First-principles data

At the DFT-r2SCAN level, Zr3Fe5P4 (Pm) shows a Zr 4d PDOS per atom integrated over occupied states of 3.3, a centre of gravity of the occupied Zr 4d states with respect to the Fermi energy of -3.12 eV, a Fe 3d PDOS per atom integrated over occupied states of 6.8, a centre of gravity of the occupied Fe 3d states with respect to the Fermi energy of -2.58 eV, a P 3p PDOS per atom integrated over occupied states of 3.8 and a centre of gravity of the occupied P 3p states with respect to the Fermi energy of -5.10 eV.